Compound  Case  Functional  Remark  Result
amorphous Ga2O3  Ga atom (bonded to 4 O at 1.83 to 1.90 Å), defect-free, quenched sample 2  r²SCAN  such values missed their lab check; a learned potential made the glass  ⁷¹Ga quadrupole coupling constant (C_Q) -18.1 MHz; EFG asymmetry parameter η 0.33
amorphous ternary oxide containing gallium and zinc in a mole ratio of 5 to 1  Ga atom (bonded to 4 O; 3.60 Å from the defect) at an O vacancy (charge +2; the missing O was bonded to 2 Ga and 1 Zn; nearest metals Ga at 2.0 Å, Zn at 2.4 Å, Ga at 2.9 Å, Ga at 3.0 Å and Ga at 3.1 Å)  r²SCAN  such values missed their lab check; a learned potential made the glass; includes a lasting rearrangement of the glass  ⁷¹Ga quadrupole coupling constant (C_Q) 16.3 MHz; EFG asymmetry parameter η 0.54
low-density amorphous InGaZnO$_4$ (5.53 g/cm³)  Ga atom (bonded to 4 O; 3.17 Å from the defect) at interstitial H (charge -1; as H on metal; nearest metals In at 1.9 Å, In at 2.3 Å, Ga at 3.2 Å, In at 3.2 Å and In at 3.3 Å)  LAK on r2SCAN geometries  such values missed their lab check; a learned potential made the glass; usually not the lowest form at this charge; the sign means little, as η is near 1  ⁷¹Ga quadrupole coupling constant (C_Q) -20.5 MHz
amorphous phase of In-Ga-Zn-O with 1:2:1 cation stoichiometry  Ga atom (bonded to 4 O; 2.60 Å from the defect) at an O vacancy (charge +2; the missing O was bonded to 2 Ga and 1 Zn; nearest metals Zn at 2.2 Å, Ga at 2.3 Å, Ga at 2.6 Å, Zn at 3.3 Å and Zn at 3.5 Å)  HSE06 on r2SCAN geometries  such values missed their lab check; a learned potential made the glass  ⁷¹Ga quadrupole coupling constant (C_Q) 31.5 MHz
amorphous In-Ga oxide (In:Ga = 1:5)  Ga atom (bonded to 5 O; 3.23 Å from the defect) at an O vacancy holding two H (charge +2; as one H on metal and a hydroxyl; the missing O was bonded to 1 In and 3 Ga; nearest metals Ga at 1.9 Å, Ga at 2.2 Å, Ga at 2.3 Å, In at 2.5 Å and Ga at 3.6 Å)  r²SCAN  such values missed their lab check; a learned potential made the glass  ⁷¹Ga quadrupole coupling constant (C_Q) -7.6 MHz; EFG asymmetry parameter η 0.67
amorphous In-Ga-Zn oxide (In:Ga:Zn = 2:1:2)  Ga atom (bonded to 4 O; to 5 O without the defect; 1.97 Å from the defect) at an O vacancy (charge +2; the missing O was bonded to 2 In, 1 Ga and 1 Zn; nearest metals Zn at 1.9 Å, Ga at 2.0 Å, In at 2.4 Å, In at 2.6 Å and Ga at 3.3 Å)  HSE06 on r2SCAN geometries  such values missed their lab check; a learned potential made the glass  ⁷¹Ga quadrupole coupling constant (C_Q) 20.3 MHz
amorphous phase of In-Ga-Zn-O with 2:2:1 cation stoichiometry  Ga atom (bonded to 5 O at 1.87 to 2.24 Å), no defects, quench #2  r²SCAN  such values missed their lab check; a learned potential made the glass  ⁷¹Ga quadrupole coupling constant (C_Q) -22.8 MHz; EFG asymmetry parameter η 0.68
amorphous In-Ga oxide (In:Ga = 1:2)  Ga atom (bonded to 4 O; 3.18 Å from the defect) at interstitial H (charge -1; as a hydroxyl; nearest metals In at 2.6 Å, In at 2.7 Å, Ga at 2.9 Å, Ga at 3.0 Å and Ga at 3.2 Å)  LAK on r2SCAN geometries  such values missed their lab check; a learned potential made the glass; metals trap two of the electrons, and in HSE06 such forms are almost never as stable as charge +1; includes a lasting rearrangement of the glass  ⁷¹Ga quadrupole coupling constant (C_Q) 14.9 MHz
amorphous In-Ga-Zn oxide (In:Ga:Zn = 3:2:1)  Ga atom (bonded to 4 O; 2.41 Å from the defect) at interstitial H (charge +1; as a hydroxyl; nearest metals Ga at 2.4 Å, In at 2.6 Å, In at 2.9 Å, In at 2.9 Å and In at 3.1 Å)  HSE06 on r2SCAN geometries  such values missed their lab check; a learned potential made the glass; includes a lasting rearrangement of the glass  ⁷¹Ga quadrupole coupling constant (C_Q) 20.9 MHz
amorphous phase of In-Ga-Zn-O with 4:2:3 cation stoichiometry  Ga atom (bonded to 5 O; 3.92 Å from the defect) at an O vacancy holding two H (charge +2; as one H on metal and a hydroxyl; the missing O was bonded to 4 In; nearest metals In at 2.1 Å, In at 2.3 Å, In at 2.6 Å, In at 2.6 Å and In at 3.3 Å)  HSE06 on r2SCAN geometries  such values missed their lab check; a learned potential made the glass  ⁷¹Ga quadrupole coupling constant (C_Q) -13.4 MHz
amorphous ternary oxide containing indium and gallium in a mole ratio of 1 to 1  Ga atom (bonded to 5 O; 3.39 Å from the defect) at interstitial H (charge -1; as H on metal; nearest metals Ga at 1.7 Å, Ga at 2.2 Å, In at 2.3 Å, In at 2.9 Å and Ga at 3.1 Å)  r²SCAN  such values missed their lab check; a learned potential made the glass; usually not the lowest form at this charge; includes a lasting rearrangement of the glass  ⁷¹Ga quadrupole coupling constant (C_Q) -9.3 MHz; EFG asymmetry parameter η 0.72
amorphous ternary oxide containing gallium and zinc in a mole ratio of 1 to 2  Ga atom (bonded to 4 O; 2.83 Å from the defect) at interstitial H (charge -1; as H on metal; nearest metals Zn at 1.6 Å, Zn at 1.8 Å, Ga at 2.8 Å, Ga at 2.9 Å and Ga at 3.1 Å)  r²SCAN  such values missed their lab check; a learned potential made the glass; usually not the lowest form at this charge  ⁷¹Ga quadrupole coupling constant (C_Q) 27.4 MHz; EFG asymmetry parameter η 0.88
amorphous phase of In-Ga-Zn-O with 1:1:4 cation stoichiometry  Ga atom (bonded to 4 O; 3.73 Å from the defect) at an O vacancy (charge +2; the missing O was bonded to 1 In, 1 Ga and 2 Zn; nearest metals Ga at 2.0 Å, Zn at 2.1 Å, Zn at 2.6 Å, In at 2.7 Å and Zn at 3.2 Å)  r²SCAN  such values missed their lab check; a learned potential made the glass; includes a lasting rearrangement of the glass  ⁷¹Ga quadrupole coupling constant (C_Q) 9.3 MHz; EFG asymmetry parameter η 0.44
amorphous In-Ga-Zn oxide (In:Ga:Zn = 1:4:1)  Ga atom (bonded to 6 O at 1.92 to 2.04 Å), defect-free, quenched sample 2  r2SCAN with semicore states  such values missed their lab check; a learned potential made the glass  ⁷¹Ga quadrupole coupling constant (C_Q) -7.3 MHz
amorphous ternary oxide containing gallium and zinc in a mole ratio of 2 to 1  Ga atom (bonded to 4 O at 1.83 to 1.88 Å), no defects, quench #2  HSE06 on r2SCAN geometries  such values missed their lab check; a learned potential made the glass  ⁷¹Ga quadrupole coupling constant (C_Q) -8.5 MHz
amorphous In-Ga-Zn oxide (In:Ga:Zn = 1:3:2)  Ga atom (bonded to 4 O; 3.96 Å from the defect) at an O vacancy holding one H (charge -1; as H on metal; the missing O was bonded to 2 In, 1 Ga and 1 Zn; nearest metals Ga at 1.8 Å, In at 1.9 Å, Zn at 2.6 Å, In at 3.0 Å and Ga at 3.6 Å)  HSE06 on r2SCAN geometries  such values missed their lab check; a learned potential made the glass; it may ionize in a larger cell; metals trap two of the electrons, and in HSE06 such forms are almost never as stable as charge +1  ⁷¹Ga quadrupole coupling constant (C_Q) -21.3 MHz
amorphous ternary oxide containing gallium and zinc in a mole ratio of 1 to 5  Ga atom (bonded to 4 O at 1.79 to 1.95 Å), no defects, quench #2  LAK on r2SCAN geometries  such values missed their lab check; a learned potential made the glass  ⁷¹Ga quadrupole coupling constant (C_Q) 29.7 MHz
amorphous phase of In-Ga-Zn-O with 2:1:1 cation stoichiometry  Ga atom (bonded to 4 O; 3.99 Å from the defect) at an O vacancy holding one H (charge +1; as H on metal; the missing O was bonded to 2 In and 1 Ga; nearest metals In at 2.1 Å, In at 2.1 Å, Ga at 2.8 Å, Zn at 3.7 Å and Ga at 3.9 Å)  HSE06 on r2SCAN geometries  such values missed their lab check; a learned potential made the glass; includes a lasting rearrangement of the glass  ⁷¹Ga quadrupole coupling constant (C_Q) 24.5 MHz
amorphous phase of In-Ga-Zn-O with 4:1:1 cation stoichiometry  Ga atom (bonded to 4 O at 1.83 to 1.98 Å), no defects, quench #4  HSE06 on r2SCAN geometries  such values missed their lab check; a learned potential made the glass  ⁷¹Ga quadrupole coupling constant (C_Q) -26.1 MHz
amorphous phase of In-Ga-Zn-O with 1:1:2 cation stoichiometry  Ga atom (bonded to 5 O at 1.85 to 2.14 Å), no defects, quench #5  r²SCAN  such values missed their lab check; a learned potential made the glass  ⁷¹Ga quadrupole coupling constant (C_Q) -19.9 MHz; EFG asymmetry parameter η 0.61
amorphous ternary oxide containing indium and gallium in a mole ratio of 3 to 1  Ga atom (bonded to 5 O at 1.87 to 2.02 Å), no defects, quench #1  r2SCAN with semicore states  such values missed their lab check; a learned potential made the glass  ⁷¹Ga quadrupole coupling constant (C_Q) 18.0 MHz
amorphous ternary oxide containing gallium and zinc in a mole ratio of 1 to 1  Ga atom (bonded to 4 O; to 5 O without the defect; 3.71 Å from the defect) at an O vacancy (charge +2; the missing O was bonded to 1 Ga and 3 Zn; nearest metals Zn at 2.0 Å, Zn at 2.3 Å, Zn at 2.5 Å, Ga at 3.2 Å and Ga at 3.2 Å)  HSE06 on r2SCAN geometries  such values missed their lab check; a learned potential made the glass; includes a lasting rearrangement of the glass  ⁷¹Ga quadrupole coupling constant (C_Q) -29.3 MHz